Calculated properties

Calculations on Ni2AlSi3 [C2221] with SevenNet-l3i5 (machine-learned potential) yield a VRH shear modulus G of 40.14 GPa, an isotropic Young's modulus in the Voigt–Reuss–Hill (VRH) scheme of 110.1 GPa, a highest zone-center phonon frequency of the computed cell of 357.6 1/cm, a ν (Hill average) of 0.372, a speed of sound (longitudinal, polycrystalline) of 6.419 km s⁻¹ and a shear sound speed (polycrystalline) of 2.901 km s⁻¹.
Calculations on PdCrO4 (110) [I41md] (4.5-Å-thick slab) with HSE yield a magnetic moment per atom of 0.00 μB/atom.
With r²SCAN, we obtain for the (001) surface of YAgSSe [P21] (13.0 Å film) an ionization potential (IP) of 6.26 eV.
With HSE, we obtain for a neutral O-site vacancy (site 2 of 2) in ZnC4H4O4 [C2] (52-site supercell) a mean outward displacement of first-shell atoms from the defect site of -0.258 angstrom and a largest host-atom relaxation distance of 0.630 angstrom.
With r2SCAN+SOC, we obtain for the (110) surface of Ta2S3 [P21/m] (5.7 Å film) an electron affinity of 4.45 eV.
Calculations on Cs2CdAsH [P21/m] with GGA-PBEsol yield a lowest zone-center optical phonon frequency (negative if imaginary) of 30.33 1/cm.
With r²SCAN, we obtain for Zn at the Al position (site 2 of 3) in In2Al3P3As2 [Imm2] (on 1 of 15 sublattice sites) a unit-cell edge length a of 4.016 angstrom, a b of 4.054 angstrom, a unit-cell edge length c of 28.74 angstrom, an average of the 4 shortest interatomic distances from the doping site of 2.408 angstrom and a change in cell volume per atom of -0.073 %.
With EAM (force field), we obtain for the (101) surface of ZrW4Mo5 [P4/mmm] (9.3 Å film) a surface formation energy of 2.68 J m-2.
With LDA, we obtain for ZnVO3 (010) [Cmcm] (20.3-Å-thick slab) a magnetic moment per atom of 0.20 μB/atom.
With TASK, we obtain for a neutral Rb vacancy in RbBC4N4 [I41/a] (40-atom cell) a total spin magnetic moment of the cell of 1 μ_B and a largest single-site spin moment (m_max) of 0.055 μ_B.
With SOGGA, we obtain for TaSiC2 (010) [Cm] (6.5-Å-thick slab) (remark: doubtful: it includes the strain energy of another functional's geometry) a surface formation energy of 2.16 J m-2.
With HSE, we obtain for La2SnPbO2 [P4mm] (remark: doubtful) a density of electronic states g(E) within roughly 0.4 eV on either side of the Fermi level of 0.197 states/eV per atom.